DFT results

compound & space group & system & functional & quadrupole coupling eQVzz/h of ¹¹⁵In [MHz] & net spin on the atom (in its Voronoi cell) [electrons] \\
\hline
bixbyite In2O3 & Ia-3 & Y on In's site, charge +1, spin 1/2, on the In site with 6 O at a mean 2.19 Å, about C2 symmetry, nucleus: In with 6 O at 2.16 to 2.24 Å, 2.24 Å from the atom with the most spin, mean of 2 alike & r²SCAN on HSE06 geometries & 143 & -0.004 \\
InGaZnO$_{4}$ & P2/m & Hg on the Ga site (Hg$_{\mathrm{Ga}}$), Ga and Zn ordered in rows, charge 0, spin 1/2, about Cs symmetry, nucleus: In with 6 O at 2.15 to 2.22 Å, 5.67 Å from the atom with the most spin, mean of 2 alike & PBEsol on HSE06 geometries & 153 & 0.000 \\